Computed values

Task: estimate the HSE06 result for AlSbO4 (P2/c).
Answer: calculated band gap 4.2 eV

Q: What does r²SCAN give for LiNi3 (Imm2)?
A: The volume is 11 Å³/atom.